First-principles data

Task: estimate the r2SCAN result for monoclinic Cu₇Au₃ (#12).
Answer: E_f 0.0 eV atom⁻¹